Calculated properties

Q: What does LAK on r2SCAN geometries give for an O atom (bonded to 3 In and 1 Zn; 3.98 Å from the defect) at interstitial H (charge +1; as a hydroxyl; nearest metals Ga at 2.5 Å, Ga at 2.6 Å, In at 2.6 Å, Ga at 2.9 Å and Zn at 3.1 Å) in amorphous InGaZnO4 (remark: such values missed their lab check; a learned potential made the glass)?
A: The ¹⁷O quadrupole coupling C_Q (eQV_zz/h) is -1.95 MHz.